BAs (space group F-43m) doped with Se to 2.3×10²¹ cm⁻³ (6.25% substitution of As), neutral dopants arranged periodically, fixed undoped r2SCAN cell, without spin-orbit interaction by TASK on r2SCAN geometries (remark: the same calculation in HSE06 missed its lab check) → height of the Fermi level above the valence band top 1.996 eV, electron Drude effective mass 0.397 m_e, ω$_{p}$ (unscreened) 2.82 eV